{"formula": "InGaZnO4 (amorphous)", "case": "Ga atom (neighbours O at 1.80, 1.86 and 1.87 Å; H at 1.60 Å; nearest metal In at 2.95 Å; 1.6 Å from the defect) at interstitial H (charge -1; as H on metal; nearest metals Ga at 1.6 Å, Zn at 1.8 Å, Zn at 2.9 Å, Zn at 3.2 Å and Zn at 3.3 Å)", "xc": "r2SCAN meta-GGA", "remark": "such values missed their lab check; a learned potential made the glass; the structure isn't a minimum in HSE06; usually not the lowest form at this charge", "quadrupole coupling C_Q of ⁷¹Ga [MHz]": 12.2, "field-gradient asymmetry η": 0.10}
{"formula": "amorphous Ga2O3", "case": "Ga atom (bonded to 4 O; 3.61 Å from the defect) at interstitial H (charge +1; as a hydroxyl; nearest metals Ga at 2.4 Å, Ga at 2.5 Å, Ga at 2.5 Å, Ga at 2.7 Å and Ga at 2.8 Å)", "xc": "LAK on r2SCAN geometries", "remark": "such values missed their lab check; a learned potential made the glass", "quadrupole coupling C_Q of ⁷¹Ga [MHz]": -28.5}
{"formula": "In-Ga-Zn oxide (amorphous, 1:3:2 metal atomic ratio)", "case": "Ga atom (bonded to 4 O at 1.83 to 1.88 Å) (the higher in coupling of 2 such), pristine, quenched model 1", "xc": "HSE06 on r2SCAN geometries", "remark": "such values missed their lab check; a learned potential made the glass", "quadrupole coupling C_Q of ⁷¹Ga [MHz]": -15.4}
{"formula": "amorphous In-Ga-O with In:Ga = 1:2", "case": "Ga atom (bonded to 5 O; 3.97 Å from the defect) at an O vacancy holding one H (charge -1; as H on metal; the missing O was bonded to 4 Ga; nearest metals Ga at 1.7 Å, Ga at 2.0 Å, Ga at 2.2 Å, Ga at 2.2 Å and Ga at 3.3 Å)", "xc": "HSE06 on r2SCAN geometries", "remark": "such values missed their lab check; a learned potential made the glass; it may ionize in a larger cell; metals trap two of the electrons, and in HSE06 such forms are almost never as stable as charge +1", "quadrupole coupling C_Q of ⁷¹Ga [MHz]": -28.1}